{"compound": "AgPb2Nb3O10", "space_group": "No. 141", "method": "r2SCAN meta-GGA", "electron self-trapping energy [eV]": 0.22, "depth of the self-trapped electron's level [eV]": 0.67}
{"compound": "Zr3O3N2", "space_group": "No. 8", "method": "r2SCAN meta-GGA", "energy of formation [eV/atom]": -2.9}
{"compound": "HfTi4N4", "space_group": "No. 87", "system": "face: (0 0 1)", "method": "r2SCAN meta-GGA", "share of the equilibrium shape on {001} [%]": 34}
{"compound": "CuB2O4", "space_group": "No. 82", "method": "r2SCAN+U", "net moment [μB/atom]": 0.0}
{"compound": "Sn9Sb6OSe2", "space_group": "No. 8", "method": "r2SCAN meta-GGA", "density [g/cm³]": 6.25, "energy above competing phases [meV/atom]": 113, "cohesive energy [eV/atom]": 3.07, "states at Fermi level [per eV per atom]": 0.10}
{"compound": "Gd16Ga8O35", "space_group": "No. 1", "method": "r2SCAN meta-GGA", "shear modulus [GPa]": 56, "Young's modulus [GPa]": 146}
{"compound": "AgB3O5", "space_group": "No. 33", "method": "HSE06 hybrid DFT", "computed band gap [eV]": 4.5}
{"compound": "CaY2Te4", "space_group": "No. 14", "system": "spin-paired calculation", "method": "r2SCAN+rVV10", "energy of formation [eV/atom]": -1.6}
{"compound": "La3AsSe3(13-41) surface", "space_group": "No. 161", "method": "r2SCAN+rVV10", "remark": "may be polar", "surface energy [J/m2]": 1.0}
{"compound": "Sr4GeTe2", "space_group": "I-42d", "system": "(112) surface", "method": "r2SCAN meta-GGA", "surface energy [J/m2]": 0.6}
{"compound": "Ni5Al2O8", "space_group": "Immm", "method": "r2SCAN+U", "volume [Å³/atom]": 9}
{"compound": "Cs2Mo3Te4", "space_group": "No. 221", "method": "r2SCAN meta-GGA", "net moment [μB/atom]": 0.0}
{"compound": "NaCaCuSi", "space_group": "No. 31", "method": "DD-r2SCANH with spin-orbit coupling", "computed band gap [eV]": 0.3}
{"compound": "Mg5Cd3GaSe9", "space_group": "No. 1", "method": "HSEsol", "computed band gap [eV]": 1.0}
{"compound": "Sc2CI2", "space_group": "No. 164", "method": "r2SCAN+rVV10", "volume [Å³/atom]": 23}
{"compound": "Pd2AuAs6(0 1 0) surface", "space_group": "No. 29", "method": "r2SCAN meta-GGA", "remark": "on (010), S next to Au, H to As", "barrier to splitting gaseous H2S in r2SCAN [eV]": 0.33, "barrier to splitting adsorbed H2S in r2SCAN [eV]": 0.47, "transition-state energy for splitting H2S in r2SCAN [eV]": 0.33, "energy of H2S's fragments side by side in r2SCAN [eV]": 0.18}
{"compound": "(H3O)3Cd3(HCl)3I6ClF2", "space_group": "No. 8", "method": "r2SCAN meta-GGA", "net moment [μB/atom]": 0.0}
{"compound": "RbSc3O5", "space_group": "R32", "method": "r2SCAN meta-GGA", "shear modulus [GPa]": 59, "Young's modulus [GPa]": 153}
{"compound": "Li2VF6", "space_group": "No. 12", "method": "r2SCAN+rVV10", "density [g/cm³]": 3.15, "energy above competing phases [meV/atom]": 25, "cohesive energy [eV/atom]": 4.71}
{"compound": "PbP2N4(0 1 0) surface", "space_group": "No. 33", "method": "r2SCAN+rVV10", "surface energy [J/m2]": 1.4}
{"compound": "Ba3Ag2O5", "space_group": "No. 61", "method": "HSE06 hybrid DFT", "energy of formation [eV/atom]": -1.6}
{"compound": "RbNbTeO6", "space_group": "No. 74", "system": "neutral vacancy on the O sublattice", "method": "r2SCAN meta-GGA", "change of the net moment by a vacancy [μB]": 0.00}
{"compound": "Cu2Be3O5", "space_group": "I-4m2", "system": "(102) surface", "method": "r2SCAN+U", "remark": "may be polar", "surface energy [J/m2]": 1.6}
{"compound": "Os4Ir5", "space_group": "No. 139", "system": "dilute limit of Cu doping", "method": "r2SCAN meta-GGA", "heat of solution of Cu [eV]": 0.63, "heat of solution of Cu at saturation [eV]": 0.63, "change of volume by one atom of Cu [Å³]": -1.7, "excess of the heat at saturation over that from the element [eV]": 0.00}